Computed values

When the reaction Hf* + 4 Cl* + SMe2(g) → Hf vacancy + HfCl4(SMe2)(g) at a top Hf atom (originally bonded to 4 O and 3 Cl) on chlorinated (-111)-oriented slab of monoclinic HfO$_2$ with 9.2 × 10¹⁴ chlorine atoms per cm² (1.31 nm² cell) is calculated with HSE06-D3(BJ)//r2SCAN+rVV10 (remark: not checked against measurements; includes the strain of a crowded layer; may include a rearrangement of the surface), the energy of the overall reaction per atom removed is 1.04 eV.

When the etch reaction SnF4(s) + 3 HNMe2(g) → SnF(NMe2)3(g) + 3 HF(g) of crystalline SnF$_4$ (I4/mmm) is calculated with RPBE//r2SCAN+rVV10 (remark: only r2SCAN+rVV10 has a lab check's verdict), the energy of the overall reaction per atom removed is 2.21 eV.